Relaxed structures from a DFT study of ScN (Fm-3m); in tension along [100]

They can include metastable forms, forms that only their symmetry keeps from distorting, and reference structures, such as a clean host or a free molecule. Many lattices were held, and may come from another functional.

The crystal (ScN), relaxed in r2SCAN with its tensile strain held at 1% and its other strains free:
{"group": "I4/mmm", "cell": {"a": 3.174, "c": 4.542}, "sites": [["N", "2b", 0, 0, 0.5], ["Sc", "2a", 0, 0, 0]]}

The crystal (ScN), relaxed in r2SCAN with its tensile strain held at 2.5% and its other strains free:
{"group": "I4/mmm", "cell": {"a": 3.164, "c": 4.61}, "sites": [["N", "2b", 0, 0, 0.5], ["Sc", "2a", 0, 0, 0]]}

The crystal (ScN), relaxed in r2SCAN with its tensile strain held at 5% and its other strains free:
{"group": "I4/mmm", "cell": {"a": 3.15, "c": 4.722}, "sites": [["N", "2b", 0, 0, 0.5], ["Sc", "2a", 0, 0, 0]]}

The crystal (ScN), relaxed in r2SCAN with its tensile strain held at 7.5% and its other strains free:
{"group": "I4/mmm", "cell": {"a": 3.137, "c": 4.835}, "sites": [["N", "2b", 0, 0, 0.5], ["Sc", "2a", 0, 0, 0]]}

The crystal (ScN), relaxed in r2SCAN with its tensile strain held at 10% and its other strains free:
{"group": "I4/mmm", "cell": {"a": 3.126, "c": 4.947}, "sites": [["N", "2b", 0, 0, 0.5], ["Sc", "2a", 0, 0, 0]]}

The crystal (ScN), relaxed in r2SCAN with its tensile strain held at 12.5% and its other strains free:
{"group": "I4/mmm", "cell": {"a": 3.116, "c": 5.059}, "sites": [["N", "2b", 0, 0, 0.5], ["Sc", "2a", 0, 0, 0]]}

The crystal (ScN), relaxed in r2SCAN with its tensile strain held at 15% and its other strains free:
{"group": "I4/mmm", "cell": {"a": 3.107, "c": 5.172}, "sites": [["N", "2b", 0, 0, 0.5], ["Sc", "2a", 0, 0, 0]]}

The crystal (ScN), relaxed in r2SCAN with its tensile strain held at 17.5% and its other strains free:
{"group": "I4/mmm", "cell": {"a": 3.099, "c": 5.284}, "sites": [["N", "2b", 0, 0, 0.5], ["Sc", "2a", 0, 0, 0]]}

The crystal (ScN), relaxed in r2SCAN with its tensile strain held at 22.5% and its other strains free:
{"group": "I4/mmm", "cell": {"a": 3.086, "c": 5.509}, "sites": [["N", "2b", 0, 0, 0.5], ["Sc", "2a", 0, 0, 0]]}

The crystal (ScN), relaxed in r2SCAN with its tensile strain held at 25% and its other strains free:
{"group": "I4/mmm", "cell": {"a": 3.08, "c": 5.622}, "sites": [["N", "2b", 0, 0, 0.5], ["Sc", "2a", 0, 0, 0]]}

The crystal (ScN), relaxed in r2SCAN with its tensile strain held at 20% and its other strains free:
{"group": "I4/mmm", "cell": {"a": 3.092, "c": 5.397}, "sites": [["N", "2b", 0, 0, 0.5], ["Sc", "2a", 0, 0, 0]]}

The crystal (ScN), relaxed in PBEsol with its tensile strain held at 1% and its other strains free:
{"group": "I4/mmm", "cell": {"a": 3.152, "c": 4.511}, "sites": [["N", "2b", 0, 0, 0.5], ["Sc", "2a", 0, 0, 0]]}

The crystal (ScN), relaxed in PBEsol with its tensile strain held at 2.5% and its other strains free:
{"group": "I4/mmm", "cell": {"a": 3.143, "c": 4.578}, "sites": [["N", "2b", 0, 0, 0.5], ["Sc", "2a", 0, 0, 0]]}

The crystal (ScN), relaxed in PBEsol with its tensile strain held at 5% and its other strains free:
{"group": "I4/mmm", "cell": {"a": 3.13, "c": 4.69}, "sites": [["N", "2b", 0, 0, 0.5], ["Sc", "2a", 0, 0, 0]]}

The crystal (ScN), relaxed in PBEsol with its tensile strain held at 7.5% and its other strains free:
{"group": "I4/mmm", "cell": {"a": 3.118, "c": 4.802}, "sites": [["N", "2b", 0, 0, 0.5], ["Sc", "2a", 0, 0, 0]]}

The crystal (ScN), relaxed in PBEsol with its tensile strain held at 10% and its other strains free:
{"group": "I4/mmm", "cell": {"a": 3.108, "c": 4.913}, "sites": [["N", "2b", 0, 0, 0.5], ["Sc", "2a", 0, 0, 0]]}

The crystal (ScN), relaxed in PBEsol with its tensile strain held at 12.5% and its other strains free:
{"group": "I4/mmm", "cell": {"a": 3.098, "c": 5.025}, "sites": [["N", "2b", 0, 0, 0.5], ["Sc", "2a", 0, 0, 0]]}

The crystal (ScN), relaxed in PBEsol with its tensile strain held at 15% and its other strains free:
{"group": "I4/mmm", "cell": {"a": 3.09, "c": 5.137}, "sites": [["N", "2b", 0, 0, 0.5], ["Sc", "2a", 0, 0, 0]]}

The crystal (ScN), relaxed in PBEsol with its tensile strain held at 17.5% and its other strains free:
{"group": "I4/mmm", "cell": {"a": 3.082, "c": 5.248}, "sites": [["N", "2b", 0, 0, 0.5], ["Sc", "2a", 0, 0, 0]]}

The crystal (ScN), relaxed in PBEsol with its tensile strain held at 22.5% and its other strains free:
{"group": "I4/mmm", "cell": {"a": 3.069, "c": 5.472}, "sites": [["N", "2b", 0, 0, 0.5], ["Sc", "2a", 0, 0, 0]]}

The crystal (ScN), relaxed in PBEsol with its tensile strain held at 25% and its other strains free:
{"group": "I4/mmm", "cell": {"a": 3.065, "c": 5.583}, "sites": [["N", "2b", 0, 0, 0.5], ["Sc", "2a", 0, 0, 0]]}

The crystal (ScN), relaxed in PBEsol with its tensile strain held at 20% and its other strains free:
{"group": "I4/mmm", "cell": {"a": 3.076, "c": 5.36}, "sites": [["N", "2b", 0, 0, 0.5], ["Sc", "2a", 0, 0, 0]]}

The crystal (ScN), relaxed in RPBE with its tensile strain held at 1% and its other strains free:
{"group": "I4/mmm", "cell": {"a": 3.206, "c": 4.59}, "sites": [["N", "2b", 0, 0, 0.5], ["Sc", "2a", 0, 0, 0]]}

The crystal (ScN), relaxed in RPBE with its tensile strain held at 2.5% and its other strains free:
{"group": "I4/mmm", "cell": {"a": 3.196, "c": 4.658}, "sites": [["N", "2b", 0, 0, 0.5], ["Sc", "2a", 0, 0, 0]]}

The crystal (ScN), relaxed in RPBE with its tensile strain held at 5% and its other strains free:
{"group": "I4/mmm", "cell": {"a": 3.181, "c": 4.772}, "sites": [["N", "2b", 0, 0, 0.5], ["Sc", "2a", 0, 0, 0]]}

The crystal (ScN), relaxed in RPBE with its tensile strain held at 7.5% and its other strains free:
{"group": "I4/mmm", "cell": {"a": 3.168, "c": 4.885}, "sites": [["N", "2b", 0, 0, 0.5], ["Sc", "2a", 0, 0, 0]]}

The crystal (ScN), relaxed in RPBE with its tensile strain held at 10% and its other strains free:
{"group": "I4/mmm", "cell": {"a": 3.156, "c": 4.999}, "sites": [["N", "2b", 0, 0, 0.5], ["Sc", "2a", 0, 0, 0]]}

The crystal (ScN), relaxed in RPBE with its tensile strain held at 12.5% and its other strains free:
{"group": "I4/mmm", "cell": {"a": 3.146, "c": 5.112}, "sites": [["N", "2b", 0, 0, 0.5], ["Sc", "2a", 0, 0, 0]]}

The crystal (ScN), relaxed in RPBE with its tensile strain held at 15% and its other strains free:
{"group": "I4/mmm", "cell": {"a": 3.136, "c": 5.226}, "sites": [["N", "2b", 0, 0, 0.5], ["Sc", "2a", 0, 0, 0]]}

The crystal (ScN), relaxed in RPBE with its tensile strain held at 20% and its other strains free:
{"group": "I4/mmm", "cell": {"a": 3.121, "c": 5.453}, "sites": [["N", "2b", 0, 0, 0.5], ["Sc", "2a", 0, 0, 0]]}

The crystal (ScN), relaxed in RPBE with its tensile strain held at 22.5% and its other strains free:
{"group": "I4/mmm", "cell": {"a": 3.115, "c": 5.567}, "sites": [["N", "2b", 0, 0, 0.5], ["Sc", "2a", 0, 0, 0]]}

The crystal (ScN), relaxed in RPBE with its tensile strain held at 25% and its other strains free:
{"group": "I4/mmm", "cell": {"a": 3.108, "c": 5.68}, "sites": [["N", "2b", 0, 0, 0.5], ["Sc", "2a", 0, 0, 0]]}

The crystal (ScN), relaxed in RPBE with its tensile strain held at 17.5% and its other strains free:
{"group": "I4/mmm", "cell": {"a": 3.128, "c": 5.34}, "sites": [["N", "2b", 0, 0, 0.5], ["Sc", "2a", 0, 0, 0]]}
